Calculated properties

Compound & Space group & Method & Volume [Å³/atom] \\
\hline
MgSc4Y & P4/mmm & PET-OMat-S (machine-learned potential) & 25.6 \\
GePt2Zn & P21/m & MACE-MPA-0 (machine-learned potential) & 16.8 \\
Ni3Y2 & Cmce & PBEsol & 16.8 \\
BiCdCl6Rb & P312 & r2SCAN & 33.5 \\
FeMn2PdTi4 & I-4m2 & SevenNet-0 (machine-learned potential) & 13.7 \\
HfN2Y & R-3m & r2SCAN+SOC & 12.9 \\
Cr2S4Te2Ti & Cm & rVV10 & 22.4 \\
Ir2NP3 & P21 & PBEsol & 13.7 \\
Al2B2GaN2P3 & Imm2 & r2SCAN & 13.2 \\
BaO9PbSr2Zr2 & P3m1 & PBEsol & 14.6 \\
Co2CuNi & R3m & EAM (force field) & 11.2 \\
Fe3PtNi2 & Pmma & PBEsol & 11.7 \\